Relaxed structures from a DFT study of Er on Al's site in GaAl7N8 (Cm)

They can include metastable forms and reference structures, such as a clean host or a free molecule. Learned potentials proposed many of the starting structures, and made any amorphous part.

A periodic cell (Al27ErGa4N32), relaxed in r2SCAN with forces of up to 0.16 eV/Å left:
64
Lattice="-5.0094 -6.2314 -5.3961 5.0094 -6.2314 5.3961 -5.0098 -6.2314 5.3975" pbc="T T T"
Al -5.068 -7.804 -2.706
Al -2.479 -9.399 -1.815
N -4.377 -9.332 -1.844
N -4.629 -6.23 -1.793
Er -2.455 -6.23 -1.807
N -6.919 -12.462 0.023
Al -5.011 -12.461 0.001
N -6.96 -9.305 -0.028
Ga -5.012 -9.334 -0.007
N -1.904 -9.332 -0.002
Al 0.003 -9.343 0.004
N -1.904 -3.128 -0.003
Al 0.004 -3.117 0.003
Ga 0.041 -6.23 0.052
N -1.882 -6.23 0.248
Al -7.505 -10.857 0.862
N -4.376 -10.934 0.888
Al -2.5 -10.9 0.88
N 0.615 -10.869 0.929
N 0.628 -7.843 0.942
N -4.397 -7.748 0.932
N 0.627 -4.618 0.943
N 0.614 -1.591 0.929
Al -2.498 -7.81 0.977
Al -2.499 -4.65 0.976
N -6.816 -14.227 2.577
N -6.816 -10.696 2.577
Al -4.96 -14.071 2.665
N -1.951 -14.032 2.678
Al -4.961 -10.853 2.666
N -1.951 -10.89 2.678
Al -0.058 -10.888 2.69
Al -5.008 -7.777 2.713
Al 0.002 -7.795 2.714
Al 0.002 -4.666 2.714
N -1.89 -7.811 2.754
N -1.89 -4.649 2.754
N -4.449 -12.462 3.549
N -4.404 -15.598 3.612
Al -2.519 -15.568 3.599
Al -2.499 -12.461 3.591
Al -2.519 -9.355 3.599
N 0.632 -9.36 3.552
N -4.404 -9.325 3.612
Al 2.53 -9.293 3.581
N -4.367 -6.23 3.562
Al -2.476 -6.23 3.609
N 0.585 -6.23 3.599
Al 2.488 -6.23 3.601
N -1.958 -12.461 5.413
Al -0.06 -12.462 5.425
N -1.951 -9.387 5.368
Ga -0.003 -9.358 5.389
Ga -5.002 -6.23 5.397
N 3.063 -6.23 5.391
Al -2.501 -14.017 6.32
Al -2.501 -10.906 6.32
N 0.612 -10.944 6.328
Al -2.496 -7.835 6.258
N 0.633 -7.758 6.284
Al 2.51 -7.792 6.276
N -1.892 -13.974 8.106
N -1.892 -10.948 8.106
Al 0.002 -10.914 8.109

A periodic cell (Al27ErGa4N32, charge -2), relaxed in r2SCAN with forces of up to 0.23 eV/Å left:
64
Lattice="-5.0094 -6.2314 -5.3961 5.0094 -6.2314 5.3961 -5.0098 -6.2314 5.3975" pbc="T T T"
Al -5.01 -7.813 -2.728
N -4.364 -9.361 -1.888
Al -2.472 -9.402 -1.832
N -4.571 -6.245 -1.804
Al -2.464 -3.064 -1.793
Er -2.314 -6.274 -1.726
Ga -5.002 -9.329 -0.058
N -6.914 -12.458 0.02
Al -5.002 -12.467 0.034
N -1.941 -12.463 0.01
Ga -10.005 -12.447 0.002
N -6.936 -9.301 -0.019
N -1.937 -9.339 0.004
Al -4.992 -6.22 0.031
N -1.904 -3.117 0.02
N -2.096 -6.176 0.409
N -4.371 -10.895 0.829
Al -2.491 -10.9 0.895
Al -7.503 -10.848 0.866
N 0.622 -10.839 0.893
N -4.423 -7.779 0.943
N 0.586 -4.734 0.869
N 0.609 -1.607 0.887
Al -2.525 -7.811 1.007
Al -2.554 -4.594 1.039
N 0.715 -7.89 1.072
N -6.851 -14.267 2.508
Al -4.915 -10.819 2.61
N -6.791 -10.689 2.582
N -1.877 -14.044 2.678
Al 0.03 -10.877 2.682
N -1.835 -10.841 2.655
Al -4.997 -7.77 2.725
Al 0.011 -4.709 2.659
Al -4.992 -13.989 2.842
N -1.874 -7.818 2.782
Al 0.023 -7.811 2.759
N -1.869 -4.629 2.789
N -4.184 -12.331 3.295
Al -2.38 -12.429 3.55
N -4.359 -15.623 3.593
Al -2.494 -15.551 3.612
Al -2.499 -9.371 3.594
N 0.658 -9.367 3.611
N -4.386 -9.311 3.597
N -4.361 -6.22 3.562
Al -2.466 -6.217 3.6
N 0.591 -6.238 3.627
Al 2.488 -6.237 3.618
Ga -5.109 -12.759 5.254
Al -5.024 -15.448 5.36
N -1.887 -12.477 5.402
Al -5 -9.408 5.392
N -1.971 -9.41 5.359
Ga -0.027 -9.333 5.433
Al -2.508 -7.845 6.228
Al -2.461 -14.01 6.339
Al -2.539 -10.956 6.287
N 0.612 -7.762 6.337
Al 2.491 -7.783 6.312
N 0.563 -10.9 6.356
N -1.862 -13.974 8.139
N -1.91 -10.969 8.099
Al -0.014 -10.9 8.119

A periodic cell (Al27ErGa4N32, charge -1, atomic moments summing to 0.5 μB), relaxed in r2SCAN with forces of up to 0.27 eV/Å left:
64
Lattice="-5.0094 -6.2314 -5.3961 5.0094 -6.2314 5.3961 -5.0098 -6.2314 5.3975" pbc="T T T"
Al -5.028 -7.804 -2.717
N -4.366 -9.348 -1.865
Al -2.469 -9.408 -1.831
Er -2.326 -6.281 -1.757
N -4.567 -6.24 -1.802
Al -2.467 -3.068 -1.804
N -6.913 -12.46 0.021
Al -5.002 -12.467 0.022
Ga -10.005 -12.448 -0.002
N -6.934 -9.303 -0.019
Ga -4.994 -9.333 -0.031
N -1.927 -9.341 0.001
N -1.898 -3.115 0.011
N -1.946 -6.186 0.356
Al -7.506 -10.851 0.864
N -4.369 -10.919 0.87
Al -2.49 -10.903 0.885
N 0.613 -10.84 0.901
N -4.396 -7.76 0.932
N 0.614 -4.685 0.903
N 0.606 -1.596 0.899
N 0.68 -7.854 1.006
Al -2.496 -7.806 0.988
Al -2.517 -4.612 1.014
N -6.84 -14.279 2.502
Al -4.943 -10.826 2.641
N -6.806 -10.697 2.578
N -1.91 -14.028 2.685
N -1.891 -10.88 2.666
Al -0.003 -10.887 2.685
Al -4.993 -7.772 2.715
Al 0.019 -7.804 2.737
Al 0.016 -4.688 2.687
Al -4.992 -14.051 2.764
N -1.875 -7.815 2.766
N -1.869 -4.635 2.776
N -4.349 -12.383 3.474
N -4.366 -15.626 3.594
Al -2.496 -15.558 3.61
Al -2.456 -12.445 3.579
Al -2.501 -9.367 3.588
N 0.649 -9.362 3.583
N -4.387 -9.315 3.602
N -4.356 -6.228 3.562
Al -2.464 -6.221 3.604
N 0.594 -6.236 3.616
Al 2.494 -6.239 3.608
Al -5.02 -15.491 5.365
Ga -5.034 -12.593 5.367
N -1.911 -12.471 5.405
Al -0.012 -12.457 5.414
Al -4.998 -9.381 5.396
N -1.951 -9.406 5.351
Ga -0.007 -9.342 5.414
N 3.07 -6.233 5.397
Al -2.508 -7.847 6.221
Al -2.472 -14.014 6.329
Al -2.512 -10.931 6.301
N 0.599 -10.924 6.335
N 0.625 -7.758 6.331
Al 2.505 -7.785 6.298
N -1.869 -13.98 8.121
N -1.894 -10.968 8.099
Al 0.002 -10.916 8.107

A periodic cell (Al27ErGa4N32), relaxed in r2SCAN with forces of up to 0.18 eV/Å left:
64
Lattice="-5.0094 -6.2314 -5.3961 5.0094 -6.2314 5.3961 -5.0098 -6.2314 5.3975" pbc="T T T"
Al -5.001 -7.777 -2.703
N -4.372 -9.343 -1.873
Al -2.489 -9.345 -1.828
N -4.419 -6.223 -1.791
Al -2.51 -6.244 -1.734
Al -2.483 -3.099 -1.731
N -6.899 -9.14 -0.126
Ga -4.976 -9.305 -0.034
N -1.957 -9.338 -0.024
Al -0.056 -9.327 -0.015
Ga -0.01 -6.234 0.008
Al 0.004 -3.109 0.013
N -1.958 -6.249 0.053
N -1.895 -3.092 0.053
Er -7.45 -10.918 0.908
N -4.466 -10.944 0.926
Al -2.517 -10.899 0.903
N 0.405 -10.863 0.925
Al -2.512 -7.807 0.91
N 0.619 -7.833 0.916
N -4.389 -7.741 0.934
Al -2.49 -4.666 0.918
N 0.609 -4.639 0.923
N 0.625 -1.578 0.918
N -6.911 -13.999 2.696
Al -5.01 -14.014 2.702
N -1.882 -13.986 2.671
N -1.954 -10.901 2.716
Al -0.061 -10.901 2.726
Al -5.01 -7.792 2.703
N -1.886 -7.833 2.668
Al 0.007 -7.802 2.692
N -1.902 -4.669 2.719
Al -0.002 -4.673 2.699
Al -4.96 -10.907 2.77
N -6.82 -10.908 2.959
Al -2.513 -15.53 3.54
Al -2.479 -6.281 3.544
N -4.423 -15.575 3.596
N -4.365 -12.487 3.577
Al -2.483 -12.469 3.613
N 0.626 -9.354 3.562
N -4.4 -9.322 3.618
Al -2.511 -9.341 3.607
N -4.382 -6.233 3.554
N 0.611 -6.235 3.561
Al 2.498 -6.229 3.566
N -1.811 -6.449 5.266
Al 0.003 -12.454 5.41
N -1.895 -12.423 5.406
N -1.953 -9.391 5.399
Ga -0.005 -9.356 5.406
Al 0.051 -6.286 5.361
N 3.001 -6.232 5.372
Ga 4.956 -6.247 5.376
Al -2.499 -13.961 6.291
Al -2.509 -10.911 6.311
N 0.631 -10.939 6.325
Al -2.49 -7.842 6.285
N 0.63 -7.776 6.333
Al 2.506 -7.777 6.308
N -1.901 -14.029 8.096
N -1.886 -10.906 8.094
Al 0.013 -10.905 8.097

A periodic cell (Al27ErGa4N32, charge +2), relaxed in r2SCAN with forces of up to 0.24 eV/Å left:
64
Lattice="-5.0094 -6.2314 -5.3961 5.0094 -6.2314 5.3961 -5.0098 -6.2314 5.3975" pbc="T T T"
N -2.983 -4.675 -2.805
Al -5.053 -7.855 -2.719
N -4.304 -9.355 -1.883
Al -2.416 -9.347 -1.835
Al -2.777 -6.313 -1.806
N -4.667 -6.342 -1.704
N -6.866 -9.072 -0.187
Ga -4.911 -9.184 -0.108
N -1.993 -6.21 -0.101
N -1.936 -3.14 -0.094
N -1.832 -9.354 -0.007
Ga -0.034 -6.211 -0.036
Ga -9.935 -12.5 0.063
Al -2.456 -10.9 0.8
Er -6.83 -10.897 0.87
N -4.456 -10.94 0.871
Al -2.478 -7.772 0.863
N 0.613 -7.775 0.935
Al -2.504 -4.673 0.874
N 0.569 -4.644 0.905
N 0.613 -1.626 0.926
N -4.357 -7.738 0.968
N 0.783 -10.87 1.247
N -1.901 -14.058 2.615
N -1.908 -7.757 2.614
N -6.913 -13.958 2.687
Al -5 -13.997 2.727
Al -4.168 -10.91 2.734
N -2.079 -10.9 2.696
Al -5.005 -7.814 2.731
Al -0.046 -7.724 2.683
N -1.883 -4.671 2.683
Al 0.024 -4.675 2.69
Al -0.094 -10.9 2.908
Al -2.521 -15.563 3.51
Al -2.492 -6.247 3.525
N -4.416 -15.587 3.64
N -4.312 -12.502 3.586
N -4.348 -9.326 3.609
Al 2.251 -9.268 3.602
Al -2.409 -9.226 3.646
N -4.385 -6.227 3.607
N 0.677 -6.222 3.55
Al 2.566 -6.231 3.554
Al -2.385 -12.584 3.655
N 0.367 -9.235 3.665
N -1.777 -6.502 5.217
Al 0.116 -6.391 5.298
Al -5.028 -9.37 5.361
N -1.979 -9.391 5.443
N 3.117 -6.224 5.381
Al -4.914 -15.533 5.458
Al -0.05 -12.463 5.503
N -1.923 -12.416 5.455
Ga -0.061 -9.349 5.519
Al -2.516 -13.954 6.297
Al -2.553 -10.907 6.324
Al -2.509 -7.84 6.289
Al 2.537 -7.813 6.26
N 0.625 -10.939 6.353
N 0.666 -7.783 6.363
N -1.906 -14.078 8.086
N -1.867 -10.907 8.087
Al 0.017 -10.908 8.126

A periodic cell (Al27ErGa4N32, charge -2), relaxed in r2SCAN with forces of up to 0.27 eV/Å left:
64
Lattice="-5.0094 -6.2314 -5.3961 5.0094 -6.2314 5.3961 -5.0098 -6.2314 5.3975" pbc="T T T"
Al -5.006 -7.808 -2.646
Al -2.526 -9.352 -1.769
N -4.42 -6.228 -1.792
N -4.412 -9.349 -1.742
Al -2.517 -6.266 -1.714
Al -2.462 -3.108 -1.745
N -7.086 -9.028 -0.249
N -1.893 -9.345 -0.003
Al 0.026 -3.104 0.032
N -1.919 -6.247 0.057
N -1.877 -3.097 0.05
Ga -5.114 -9.325 0.339
N -4.233 -11.202 0.928
Al -2.416 -10.95 0.893
N 0.469 -10.86 0.911
Er -7.311 -10.82 0.907
Al -2.469 -7.804 0.91
N 0.591 -7.79 0.909
N -4.302 -7.621 0.912
Al -2.483 -4.68 0.907
N 0.61 -4.625 0.966
N 0.646 -1.587 0.961
N -1.885 -13.961 2.628
Al -4.994 -10.79 2.629
Al -5.034 -7.909 2.615
N -6.92 -14.016 2.713
Al -5.015 -13.986 2.69
N -1.879 -10.894 2.722
Al 0.001 -10.904 2.704
N -1.862 -7.837 2.681
Al 0.022 -7.801 2.682
N -1.908 -4.672 2.711
Al 0 -4.649 2.761
N -6.859 -10.951 3.015
N -4.464 -15.576 3.536
Al -2.561 -15.507 3.466
N -4.383 -6.275 3.522
Al -2.488 -6.291 3.542
N -4.376 -12.44 3.557
Al -2.493 -12.448 3.592
Al -2.48 -9.352 3.614
N 0.643 -9.348 3.561
N 0.622 -6.249 3.556
Al 2.513 -6.226 3.572
N -4.345 -9.328 3.676
N -1.792 -6.446 5.267
N 3.114 -6.265 5.334
Al -4.994 -15.553 5.364
Ga -5.005 -12.424 5.378
N -1.896 -12.382 5.404
Al 0.008 -12.434 5.396
N -1.932 -9.377 5.412
Ga 0.006 -9.375 5.397
Ga -4.978 -6.259 5.367
Al 0.089 -6.343 5.352
Al -2.532 -13.929 6.267
Al -2.514 -10.887 6.321
N 0.637 -10.93 6.317
Al -2.48 -7.828 6.3
N 0.644 -7.833 6.319
Al 2.524 -7.761 6.277
N -1.938 -14.009 8.085
N -1.9 -10.899 8.1
Al 0.002 -10.929 8.087

A periodic cell (Al27ErGa4N32, charge -2, atomic moments summing to 1.1 μB), relaxed in r2SCAN with forces of up to 0.26 eV/Å left:
64
Lattice="-5.0094 -6.2314 -5.3961 5.0094 -6.2314 5.3961 -5.0098 -6.2314 5.3975" pbc="T T T"
Al -5.022 -7.784 -2.683
N -4.385 -9.334 -1.82
Al -2.509 -9.332 -1.793
N -4.444 -6.224 -1.78
Al -2.534 -6.272 -1.703
N -6.91 -9.056 -0.269
N -1.937 -9.337 0
Al -0.021 -9.327 0.004
Ga -0.021 -6.201 -0.013
N -1.921 -3.08 -0.003
Al -0.018 -3.098 0.009
Ga -5.035 -9.287 0.092
N -1.959 -6.255 0.071
N -4.403 -11.011 0.904
Al -2.497 -10.907 0.92
N 0.429 -10.875 0.914
Al -2.491 -7.8 0.933
N 0.57 -7.785 0.905
N -4.345 -7.689 0.929
Al -2.504 -4.655 0.878
N 0.589 -4.62 0.939
N 0.61 -1.58 0.936
Er -7.333 -10.786 0.967
N -1.899 -13.967 2.62
N -6.921 -14.007 2.714
Al -5.018 -13.985 2.706
N -1.929 -10.897 2.735
Al -0.028 -10.883 2.709
Al -4.99 -10.835 2.736
Al -5.032 -7.838 2.675
N -1.883 -7.825 2.691
Al 0.008 -7.794 2.69
N -1.916 -4.663 2.684
Al -0.016 -4.648 2.72
N -6.807 -10.99 3.068
Al -2.536 -15.515 3.477
Al 2.498 -9.32 3.508
N -4.381 -6.239 3.546
N -4.442 -15.564 3.579
N -4.36 -12.454 3.568
Al -2.483 -12.472 3.629
Al -2.488 -9.34 3.635
N 0.574 -9.335 3.601
Al -2.49 -6.267 3.561
N 0.597 -6.219 3.567
Al 2.49 -6.172 3.604
N -4.356 -9.311 3.658
N -1.829 -6.448 5.275
N -1.922 -12.44 5.443
Al -0.024 -12.45 5.421
N -1.963 -9.386 5.438
Ga -0.023 -9.352 5.425
Al 0.028 -6.297 5.36
N 3.033 -6.214 5.382
Ga 4.99 -6.237 5.376
Al -2.528 -10.915 6.327
N 0.615 -10.93 6.328
Al -2.509 -7.82 6.298
N 0.62 -7.777 6.334
Al 2.5 -7.767 6.262
Al -2.53 -14.062 6.364
N -1.9 -10.872 8.109
Al -0.001 -10.91 8.102
N -1.884 -13.896 8.161

A periodic cell (Al27ErGa4N32, charge -1, atomic moments summing to 0.5 μB), relaxed in r2SCAN with forces of up to 0.15 eV/Å left:
64
Lattice="-5.0094 -6.2314 -5.3961 5.0094 -6.2314 5.3961 -5.0098 -6.2314 5.3975" pbc="T T T"
Al -4.999 -7.792 -2.675
N -4.384 -9.347 -1.805
Al -2.498 -9.35 -1.799
N -4.42 -6.23 -1.787
Al -2.516 -6.268 -1.712
Al -2.468 -3.108 -1.73
N -6.955 -9.072 -0.209
N -1.919 -9.346 -0.011
Al 0.022 -3.106 0.027
Ga -5.034 -9.308 0.107
N -1.932 -6.259 0.064
N -1.879 -3.093 0.058
N -4.379 -11.04 0.899
Er -7.336 -10.857 0.925
Al -2.479 -10.922 0.896
N 0.468 -10.86 0.917
Al -2.485 -7.812 0.918
N 0.617 -7.813 0.904
N -4.343 -7.693 0.921
Al -2.478 -4.677 0.912
N 0.615 -4.634 0.945
N 0.639 -1.582 0.942
N -1.88 -13.971 2.645
N -6.907 -14.011 2.708
Al -5.005 -13.999 2.696
N -1.91 -10.897 2.71
Al -0.019 -10.905 2.709
Al -4.989 -10.837 2.717
Al -5.025 -7.862 2.661
N -1.866 -7.836 2.679
Al 0.024 -7.803 2.682
N -1.899 -4.673 2.715
Al 0.004 -4.662 2.728
N -6.845 -10.947 3.025
Al -2.528 -15.518 3.496
N -4.383 -6.261 3.537
N -4.432 -15.574 3.57
N -4.364 -12.454 3.56
Al -2.48 -12.455 3.6
N 0.638 -9.352 3.564
Al -2.484 -9.349 3.614
Al -2.48 -6.287 3.55
N 0.623 -6.242 3.556
Al 2.511 -6.228 3.57
N -4.358 -9.323 3.658
N -1.8 -6.442 5.273
Al 0.068 -6.317 5.347
Al -5.025 -15.563 5.378
Ga -5.006 -12.446 5.388
N -1.892 -12.399 5.405
Al 0.009 -12.445 5.406
N -1.933 -9.38 5.411
Ga 0.008 -9.363 5.405
Ga -5.009 -6.246 5.378
N 3.062 -6.241 5.357
Al -2.502 -13.946 6.274
Al -2.505 -10.896 6.317
N 0.641 -10.934 6.321
Al -2.481 -7.829 6.295
N 0.645 -7.796 6.324
Al 2.524 -7.768 6.291
N -1.923 -14.02 8.092
N -1.886 -10.904 8.099
Al 0.014 -10.918 8.093

A periodic cell (Al27ErGa4N32, charge +1, atomic moments summing to 0.8 μB), relaxed in r2SCAN with forces of up to 0.18 eV/Å left:
64
Lattice="-5.0094 -6.2314 -5.3961 5.0094 -6.2314 5.3961 -5.0098 -6.2314 5.3975" pbc="T T T"
Al -4.992 -7.775 -2.714
N -4.376 -9.345 -1.874
Al -2.482 -9.354 -1.824
N -4.413 -6.226 -1.796
Al -2.504 -6.257 -1.733
Al -2.482 -3.097 -1.734
N -6.873 -9.082 -0.163
Ga -4.947 -9.305 -0.039
N -1.955 -9.342 -0.022
Al -0.054 -9.333 -0.013
Al -4.994 -6.218 0.007
Ga -0.002 -6.237 0.005
N -1.885 -3.103 0.046
N -1.952 -6.254 0.054
Er -7.416 -10.872 0.903
N -4.472 -10.94 0.918
Al -2.509 -10.906 0.896
N 0.421 -10.869 0.92
Al -2.503 -7.811 0.915
N 0.619 -7.833 0.909
N -4.391 -7.745 0.931
Al -2.487 -4.67 0.915
N 0.613 -4.648 0.916
N 0.625 -1.581 0.909
N -6.91 -14.008 2.694
Al -5.001 -14.019 2.696
N -1.876 -13.978 2.658
N -1.948 -10.899 2.704
Al -0.049 -10.903 2.72
Al -5.004 -7.79 2.707
N -1.882 -7.825 2.675
Al 0.013 -7.806 2.69
N -1.9 -4.668 2.719
Al 0.006 -4.682 2.69
Al -4.945 -10.91 2.77
N -6.812 -10.919 2.964
Al -2.512 -15.524 3.508
Al -2.479 -6.278 3.55
N -4.42 -15.578 3.598
N -4.364 -12.491 3.578
Al -2.475 -12.464 3.599
N 0.629 -9.357 3.562
N -4.395 -9.328 3.61
Al -2.502 -9.341 3.599
N -4.381 -6.233 3.556
N 0.614 -6.239 3.557
Al 2.502 -6.234 3.565
N -1.814 -6.438 5.283
N -1.885 -12.419 5.392
N -1.945 -9.388 5.392
Ga 0.003 -9.358 5.4
Al -4.994 -9.347 5.403
Al 0.056 -6.294 5.353
N 3.014 -6.234 5.368
Ga 4.969 -6.249 5.377
Al -2.505 -13.933 6.298
Al -2.503 -10.907 6.305
N 0.63 -10.934 6.323
Al -2.489 -7.845 6.282
N 0.632 -7.78 6.325
Al 2.513 -7.783 6.294
N -1.896 -14.035 8.089
N -1.888 -10.91 8.09
Al 0.014 -10.91 8.096

A periodic cell (Al27ErGa4N32), relaxed in r2SCAN:
64
Lattice="-5.0094 -6.2314 -5.3961 5.0094 -6.2314 5.3961 -5.0098 -6.2314 5.3975" pbc="T T T"
Al -4.994 -7.848 -2.669
N -4.367 -9.389 -1.836
Al -2.479 -9.359 -1.804
Al -2.466 -6.291 -1.758
Al -2.432 -3.059 -1.755
N -4.324 -6.451 -1.664
N -1.953 -12.456 -0.001
N -1.896 -9.356 0.003
N -6.94 -9.324 -0.014
Ga -5.003 -9.338 -0.011
N -1.932 -6.238 0.041
Ga 0.003 -6.231 0.032
N -1.875 -3.109 0.046
Al 0.015 -3.115 0.037
Al -4.992 -6.284 0.055
Al -7.455 -10.908 0.849
N -4.447 -10.933 0.919
Al -2.562 -10.902 0.894
Al -2.49 -7.807 0.921
N 0.618 -7.836 0.934
Al -2.497 -4.67 0.913
N 0.632 -4.643 0.935
N 0.619 -1.573 0.936
N -4.375 -7.797 0.961
N -6.888 -14.039 2.697
Al -5.006 -14.009 2.699
N -1.887 -14.013 2.713
N -6.976 -10.91 2.716
Al -5.02 -10.907 2.714
N -2.108 -10.9 2.708
Er 0.072 -10.899 2.71
Al -5.005 -7.795 2.706
N -1.885 -7.805 2.714
Al 0.016 -7.731 2.724
N -1.896 -4.669 2.707
Al 0.002 -4.672 2.703
N -4.367 -6.247 3.52
N -4.404 -15.559 3.55
Al -2.508 -15.573 3.589
N -4.434 -12.47 3.59
Al -2.545 -12.477 3.614
N -4.468 -9.339 3.629
Al -2.57 -9.333 3.611
Al -2.48 -6.236 3.594
N 0.606 -6.188 3.599
Al 2.503 -6.219 3.589
N 0.728 -9.121 3.697
Al -4.993 -15.562 5.335
Ga -5.007 -6.246 5.339
N -1.898 -12.466 5.404
N -1.956 -9.346 5.399
Ga 0.003 -9.303 5.449
N -1.877 -6.253 5.388
Al 0.016 -6.234 5.392
N -4.298 -17.103 6.067
Al -2.496 -14.022 6.309
Al -2.486 -10.909 6.309
N 0.616 -10.939 6.305
Al -2.496 -7.781 6.308
Al 2.516 -7.78 6.317
N 0.631 -7.723 6.349
N -1.875 -13.993 8.093
N -1.874 -10.909 8.098
Al 0.021 -10.907 8.092

A periodic cell (Al27ErGa4N32, charge +2), relaxed in r2SCAN with forces of up to 0.38 eV/Å left:
64
Lattice="-5.0094 -6.2314 -5.3961 5.0094 -6.2314 5.3961 -5.0098 -6.2314 5.3975" pbc="T T T"
Al -5.013 -7.843 -2.682
N -4.412 -9.392 -1.889
Al -2.543 -9.343 -1.912
Al -2.396 -6.392 -1.695
Al -2.369 -2.962 -1.693
N -4.293 -6.486 -1.624
Ga -4.914 -9.206 -0.067
N -2.162 -9.21 -0.108
N -6.912 -9.338 0.001
Al -0.283 -9.261 0.013
Al -5.004 -6.241 0.071
N -1.865 -6.215 0.052
N -1.812 -3.118 0.057
Al -2.609 -10.886 0.691
Al -6.649 -10.916 0.871
N -4.586 -10.934 0.92
N 0.607 -7.888 0.94
Al -2.549 -7.718 0.93
Al -2.476 -4.666 0.925
N 0.647 -4.644 0.937
N 0.623 -1.523 0.941
N -4.405 -7.723 1.008
N -0.622 -10.86 1.099
N -1.745 -10.894 2.386
N -1.893 -14.064 2.699
N -6.856 -14.041 2.659
Al -4.975 -14.041 2.745
N -6.945 -10.913 2.75
Er 0.715 -10.901 2.68
N -1.896 -7.755 2.694
Al -0.004 -7.739 2.713
N -1.942 -4.669 2.725
Al -0.052 -4.676 2.682
Al -4.951 -10.907 2.808
Al -4.982 -7.766 2.751
Al -2.4 -12.503 3.538
Al -2.432 -9.307 3.532
N 0.57 -6.189 3.541
Al 2.444 -6.233 3.486
Al -2.542 -15.602 3.638
N -4.312 -12.457 3.571
N -4.354 -9.352 3.611
Al -2.505 -6.212 3.638
N -4.461 -15.605 3.71
N 0.757 -9.085 3.739
N -4.418 -6.206 3.676
N -1.949 -9.36 5.347
Al 0.122 -6.359 5.341
N 2.799 -6.337 5.298
Ga -4.937 -12.462 5.431
N -1.892 -12.46 5.357
Al -4.929 -9.344 5.438
N -1.819 -6.269 5.384
Ga 4.743 -6.316 5.406
Ga -0.007 -9.352 5.464
Al -2.496 -14.042 6.284
Al -2.485 -10.913 6.275
Al 2.467 -7.854 6.328
Al -2.478 -7.768 6.277
N 0.633 -10.941 6.35
N 0.612 -7.805 6.398
N -1.849 -13.991 8.06
N -1.89 -10.909 8.068
Al -0.002 -10.907 8.136

A periodic cell (Al27ErGa4N32, charge -2), relaxed in r2SCAN with forces of up to 0.21 eV/Å left:
64
Lattice="-5.0094 -6.2314 -5.3961 5.0094 -6.2314 5.3961 -5.0098 -6.2314 5.3975" pbc="T T T"
Al -5.056 -7.799 -2.623
N -4.386 -9.369 -1.837
Al -2.494 -9.355 -1.813
Al -2.224 -3.049 -1.764
Al -2.475 -6.28 -1.75
N -4.334 -6.417 -1.636
Ga -0.052 -12.425 -0.022
N -1.915 -9.361 0
N -6.948 -9.326 0.003
Ga -5.009 -9.34 0
N -1.935 -6.259 0.037
Ga -0.02 -6.261 0.013
Al -4.99 -6.224 0.082
N -1.74 -3.121 0.064
N -4.464 -10.958 0.889
Al -7.487 -10.903 0.877
Al -2.585 -10.917 0.886
N -4.365 -7.79 0.942
Al -2.489 -7.81 0.934
N 0.618 -7.836 0.913
Al -2.421 -4.659 0.924
N 0.54 -4.763 1.003
N 0.493 -1.426 1.033
N -6.904 -14.032 2.709
Al -5.017 -14.042 2.656
N -1.939 -14.027 2.737
N -6.931 -10.947 2.704
Al -5.002 -10.928 2.691
N -2.162 -10.922 2.68
Al -4.967 -7.774 2.692
N -1.863 -7.818 2.729
Al 0.067 -7.734 2.723
Al -0.028 -4.681 2.74
Er 0.061 -10.795 2.829
N -1.903 -4.674 2.76
N -4.522 -9.348 3.541
N -4.428 -15.566 3.568
Al -2.536 -15.582 3.61
N -4.443 -12.499 3.569
Al -2.563 -12.476 3.615
N 1.013 -9.034 3.567
Al -2.482 -6.253 3.62
N -4.363 -6.244 3.567
N 0.599 -6.185 3.618
Al 2.497 -6.227 3.581
Al -2.531 -9.367 3.688
Ga -0.037 -9.429 5.237
Al -5.01 -15.557 5.348
N -1.916 -12.454 5.41
N -1.899 -6.255 5.416
Al 0.001 -6.288 5.399
N 3.012 -6.23 5.383
Al -4.744 -9.329 5.47
N -2.741 -9.297 5.503
N -4.332 -17.068 6.11
Al -2.497 -14.014 6.318
Al -2.57 -10.911 6.323
N 0.62 -7.794 6.309
Al 2.523 -7.834 6.29
N 0.73 -10.983 6.378
Al -2.628 -7.724 6.364
N -1.805 -13.93 8.055
N -1.876 -10.903 8.096
Al 0.035 -10.914 8.086

A periodic cell (Al27ErGa4N32, charge -4), relaxed in r2SCAN with forces of up to 0.37 eV/Å left:
64
Lattice="-5.0094 -6.2314 -5.3961 5.0094 -6.2314 5.3961 -5.0098 -6.2314 5.3975" pbc="T T T"
Ga -4.91 -6.143 -5.22
Al -5.045 -7.806 -2.762
N -4.455 -9.401 -1.953
Al -2.587 -9.339 -1.877
N -4.35 -6.49 -1.659
Al -2.493 -6.299 -1.738
Al -2.459 -3.063 -1.737
N -2.763 -12.387 -0.052
Ga -4.866 -9.283 -0.052
N -2.261 -9.25 -0.105
N -6.81 -9.195 -0.084
Al -5.041 -6.27 0.03
Ga -0.023 -6.294 0.021
Al 0.013 -3.1 0.024
N -1.958 -6.222 0.067
N -1.89 -3.066 0.068
N -8.704 -10.885 0.607
Al -6.928 -10.929 0.83
Al -2.01 -10.895 0.809
N -4.931 -10.899 0.948
N 0.634 -7.866 0.893
Al -2.582 -7.786 0.914
N 0.579 -4.67 0.873
Al -2.536 -4.65 0.92
N 0.769 -1.71 0.939
N -4.44 -7.713 1.015
Er 0.237 -10.921 2.494
Al -0.065 -7.806 2.647
Al -0.088 -4.682 2.632
Al -5.038 -14.071 2.748
N -6.899 -14.029 2.693
N -1.95 -14.029 2.695
N -2.165 -10.926 2.705
N -1.958 -7.82 2.683
N -1.972 -4.669 2.707
Al -5.006 -10.916 2.763
Al -5.038 -7.766 2.758
N -6.938 -10.918 2.87
N 0.483 -6.221 3.397
Al 2.353 -6.212 3.53
N -4.458 -15.611 3.622
Al -2.545 -15.579 3.637
N -4.439 -12.515 3.594
Al -2.543 -12.476 3.586
Al -2.568 -9.373 3.568
N -4.47 -9.328 3.632
Al -2.494 -6.252 3.649
N -4.404 -6.248 3.601
N 0.701 -9.131 3.681
N -1.697 -6.402 5.307
N -1.932 -12.455 5.396
N -1.953 -9.406 5.359
Ga -0.025 -9.354 5.416
Al 0.269 -6.264 5.357
Al -4.927 -15.776 5.485
Al -2.487 -14.043 6.286
N 0.589 -10.961 6.325
Al -2.536 -10.917 6.278
Al -2.404 -7.805 6.267
Al 2.441 -7.717 6.313
N 0.561 -7.863 6.418
N -1.909 -13.99 8.106
N -1.924 -10.913 8.066
Al -0.016 -10.936 8.137
